First-principles data

With DFT (PBEsol), we obtain for the band of the Ge-H stretch of GeH bonded to three Ge (one mode per cell) beside the reacting site before the step SiH4(g) → SiH3* + H* (at two bonded surface atoms (bare Ge and bare Ge)) on Ge(110) covered with hydrogen except at the reacting site (1.4 nm² cell) (remark: not checked against measurements) an IR intensity per cell from the dynamic dipole normal to the surface of 14 km/mol.
With r2SCAN-D4//ωB97X-D3(BJ), we obtain for the gas-phase reaction W(OH)Cl5 + H2O → W(OH)2Cl4 + HCl (remark: the same calculation in ωB97M-V missed its lab check on transition metals' reaction enthalpies) a reaction enthalpy ΔH_r (298 K) of -25.0 kJ/mol.